Simulation summary

Sn5Ge10Pb (P3m1), (0001)-plane biaxial strain: +2% by rMS-RPBEl => D(E) averaged from about 0.4 eV below to about 0.4 eV above E_F 0.118 states/eV per atom
Sn4Si9C (Cm), uniaxial strain ∥ [001]: -0.8% by BEEF-vdW => average volume per atom 22.1 Å^3/atom
IrSr3O6 (Fm-3m), same cell size and shape as Ba3IrO6 by r2SCAN-L => largest local spin magnetic moment μ_spin 1.538 μ_B
Hg4PbSe2Te3 (I-4m2) by MS0 => formation energy per atom -0.19 eV atom⁻¹